First-principles data

EuLu2Po4 [P2/m, No. 10] was studied in r2SCAN+rVV10, where its mean Bader atomic volume of europium equals 22.3 Å^3, its mean Bader atomic volume of lutetium equals 16.7 Å^3 and its mean Bader atomic volume of polonium equals 49.5 Å^3. O2PdSr [Cmme, No. 67] was studied in r2SCAN meta-GGA, where its mean Bader atomic volume of strontium equals 15.7 Å^3, its mean Bader atomic volume of palladium equals 16.5 Å^3 and its mean Bader atomic volume of oxygen equals 12.2 Å^3. Al2IrZr6 [P-62m, No. 189] was studied in r2SCAN meta-GGA, where its mean Bader atomic volume of zirconium equals 18.2 Å^3, its mean Bader atomic volume of iridium equals 27.6 Å^3 and its mean Bader atomic volume of aluminum equals 25.4 Å^3. Within r2SCAN meta-GGA, B5O10Rb3Zn [P2_1/c, No. 14] is found to have a mean Bader atomic volume of rubidium of 26.7 Å^3, a mean Bader atomic volume of zinc of 10.9 Å^3, a mean Bader atomic volume of boron of 1.6 Å^3 and a mean Bader atomic volume of oxygen of 17.3 Å^3. Fe6V7 [R-3m, No. 166] was studied in r2SCAN meta-GGA, where its mean Bader atomic volume of vanadium equals 11.5 Å^3 and its mean Bader atomic volume of iron equals 13.3 Å^3. Within r2SCAN meta-GGA, CuSiTa [Imma, No. 74] is found to have a mean Bader atomic volume of tantalum of 14.8 Å^3, a mean Bader atomic volume of copper of 11.6 Å^3 and a mean Bader atomic volume of silicon of 13.6 Å^3. Within r2SCAN meta-GGA, CoNi6Zn3 [P21/m] is found to have a mean Bader atomic volume of cobalt of 10.8 Å^3, a mean Bader atomic volume of nickel of 11.4 Å^3 and a mean Bader atomic volume of zinc of 10.9 Å^3. Within r2SCAN+rVV10, PmSe4Tl2Y [P2/m, No. 10] is found to have a mean Bader atomic volume of thallium of 30.7 Å^3, a mean Bader atomic volume of promethium of 19.2 Å^3, a mean Bader atomic volume of yttrium of 15.4 Å^3 and a mean Bader atomic volume of selenium of 34.5 Å^3. Within r2SCAN meta-GGA, IrNb3O24P6 [R3, No. 146] is found to have a mean Bader atomic volume of iridium of 13.3 Å^3, a mean Bader atomic volume of niobium of 8.8 Å^3, a mean Bader atomic volume of phosphorus of 2.8 Å^3 and a mean Bader atomic volume of oxygen of 16.1 Å^3. Within r2SCAN meta-GGA, Au2Ba5Zn5 [C2/m, No. 12] is found to have a mean Bader atomic volume of barium of 31.5 Å^3, a mean Bader atomic volume of gold of 32.9 Å^3 and a mean Bader atomic volume of zinc of 32.8 Å^3. BaLa3Ru [Amm2] was studied in r2SCAN meta-GGA, where its mean Bader atomic volume of barium equals 40.1 Å^3, its mean Bader atomic volume of lanthanum equals 40.4 Å^3 and its mean Bader atomic volume of ruthenium equals 34.1 Å^3. PtTi2V [Ama2, No. 40] was studied in r2SCAN meta-GGA, where its mean Bader atomic volume of titanium equals 11.0 Å^3, its mean Bader atomic volume of vanadium equals 13.0 Å^3 and its mean Bader atomic volume of platinum equals 25.8 Å^3. MnPd6Pt [Fm-3m, No. 225] was studied in r2SCAN meta-GGA, where its mean Bader atomic volume of manganese equals 10.8 Å^3, its mean Bader atomic volume of palladium equals 15.3 Å^3 and its mean Bader atomic volume of platinum equals 16.9 Å^3. Ga3Pr5 [I4/mcm, No. 140] was studied in r2SCAN meta-GGA, where its mean Bader atomic volume of praseodymium equals 25.9 Å^3 and its mean Bader atomic volume of gallium equals 32.8 Å^3. Within r2SCAN+U, Cs2UBr5Cl [I4mm] is found to have a mean Bader atomic volume of cesium of 40.9 Å^3, a mean Bader atomic volume of uranium of 19.7 Å^3, a mean Bader atomic volume of bromine of 41.4 Å^3 and a mean Bader atomic volume of chlorine of 36.6 Å^3. MnO6Sr2Ta [I4/mmm, No. 139] was studied in r2SCAN+U, where its mean Bader atomic volume of strontium equals 16.1 Å^3, its mean Bader atomic volume of manganese equals 7.5 Å^3, its mean Bader atomic volume of tantalum equals 8.7 Å^3 and its mean Bader atomic volume of oxygen equals 12.9 Å^3. Within r2SCAN meta-GGA, AgGa2Mg3Y3 [P-62m, No. 189] is found to have a mean Bader atomic volume of yttrium of 18.3 Å^3, a mean Bader atomic volume of magnesium of 8.5 Å^3, a mean Bader atomic volume of silver of 45.4 Å^3 and a mean Bader atomic volume of gallium of 39.4 Å^3. Ir5RuSc6 [Cmmm, No. 65] was studied in r2SCAN meta-GGA, where its mean Bader atomic volume of scandium equals 9.5 Å^3, its mean Bader atomic volume of ruthenium equals 21.3 Å^3 and its mean Bader atomic volume of iridium equals 23.9 Å^3. Within r2SCAN meta-GGA, NbZnAl [Amm2] is found to have a mean Bader atomic volume of niobium of 17.4 Å^3, a mean Bader atomic volume of zinc of 16.1 Å^3 and a mean Bader atomic volume of aluminum of 11.7 Å^3. Within r2SCAN+U, CeCr2KO8 [P-3m1, No. 164] is found to have a mean Bader atomic volume of potassium of 20.4 Å^3, a mean Bader atomic volume of cerium of 19.2 Å^3, a mean Bader atomic volume of chromium of 7.3 Å^3 and a mean Bader atomic volume of oxygen of 19.1 Å^3. AuBa2GaRh [P4/nmm, No. 129] was studied in r2SCAN meta-GGA, where its mean Bader atomic volume of barium equals 31.7 Å^3, its mean Bader atomic volume of rhodium equals 22.1 Å^3, its mean Bader atomic volume of gold equals 43.5 Å^3 and its mean Bader atomic volume of gallium equals 27.3 Å^3. Within r2SCAN meta-GGA, B4Cl5La4 [C2/m, No. 12] is found to have a mean Bader atomic volume of lanthanum of 22.7 Å^3, a mean Bader atomic volume of boron of 12.5 Å^3 and a mean Bader atomic volume of chlorine of 29.6 Å^3. Mg3Zn4Ga4 [Immm] was studied in r2SCAN meta-GGA, where its mean Bader atomic volume of magnesium equals 6.7 Å^3, its mean Bader atomic volume of zinc equals 18.9 Å^3 and its mean Bader atomic volume of gallium equals 23.7 Å^3. Within r2SCAN meta-GGA, V5Ge [Cmmm] is found to have a mean Bader atomic volume of vanadium of 12.4 Å^3 and a mean Bader atomic volume of germanium of 18.0 Å^3. Within r2SCAN meta-GGA, Ba3InO9Tc2 [P6_3/mmc, No. 194] is found to have a mean Bader atomic volume of barium of 22.1 Å^3, a mean Bader atomic volume of indium of 10.8 Å^3, a mean Bader atomic volume of technetium of 9.7 Å^3 and a mean Bader atomic volume of oxygen of 12.8 Å^3. Ba2PPt8 [Amm2, No. 38] was studied in r2SCAN meta-GGA, where its mean Bader atomic volume of barium equals 21.8 Å^3, its mean Bader atomic volume of platinum equals 19.6 Å^3 and its mean Bader atomic volume of phosphorus equals 13.0 Å^3. Within r2SCAN meta-GGA, Mg6ZnAl [P-6m2] is found to have a mean Bader atomic volume of magnesium of 9.4 Å^3, a mean Bader atomic volume of zinc of 48.5 Å^3 and a mean Bader atomic volume of aluminum of 55.4 Å^3. Ga2Se2Zr5 [Cmce, No. 64] was studied in r2SCAN meta-GGA, where its mean Bader atomic volume of zirconium equals 16.4 Å^3, its mean Bader atomic volume of gallium equals 22.0 Å^3 and its mean Bader atomic volume of selenium equals 25.5 Å^3. nchwaningite (Mn2SiO3(OH)2·H2O) was studied in r2SCAN+U+rVV10, where its mean Bader atomic volume of manganese equals 10.1 Å^3, its mean Bader atomic volume of hydrogen equals 1.8 Å^3, its mean Bader atomic volume of silicon equals 2.8 Å^3 and its mean Bader atomic volume of oxygen equals 15.1 Å^3. CrFe3As4 [Pm] was studied in r2SCAN meta-GGA, where its mean Bader atomic volume of chromium equals 10.5 Å^3, its mean Bader atomic volume of iron equals 11.0 Å^3 and its mean Bader atomic volume of arsenic equals 18.8 Å^3. IrNi3Rh4 [C2/m, No. 12] was studied in r2SCAN meta-GGA, where its mean Bader atomic volume of nickel equals 10.4 Å^3, its mean Bader atomic volume of rhodium equals 14.0 Å^3 and its mean Bader atomic volume of iridium equals 15.4 Å^3. MnO3Zn [Pnma, No. 62] was studied in r2SCAN+U, where its mean Bader atomic volume of zinc equals 8.5 Å^3, its mean Bader atomic volume of manganese equals 6.6 Å^3 and its mean Bader atomic volume of oxygen equals 10.3 Å^3.